First-principles data

At the DFT-r2SCAN level, stephanite (Ag₅SbS₄) shows a density of 6.17 g/cm³, an energy above competing phases of 8 meV/atom and a cohesive energy of 3.05 eV/atom. Experiment gives it a density of 6.2 g/cm³ (stephanite).

According to DFT-r2SCAN, Ta5Nb5Mo2 (C2/m) has a density of 12.30 g/cm³, an energy above competing phases of 31 meV/atom, a cohesive energy of 6.98 eV/atom and a states at Fermi level of 1.12 per eV per atom.